Simulation summary

Formula; Space group; Functional; Result
Hf2TaZn6; No. 191; r²SCAN; "mean Bader basin volume (Hf) 15.3 Å³; mean Bader basin volume (Ta) 17.1 Å³; mean Bader basin volume (Zn) 16.0 Å³"
Y2CoIrB2N2; No. 115; r²SCAN; "mean Bader basin volume (Y) 12.9 Å³; mean Bader basin volume (Co) 11.1 Å³; mean Bader basin volume (Ir) 18.0 Å³; mean Bader basin volume (B) 5.7 Å³; mean Bader basin volume (N) 14.8 Å³"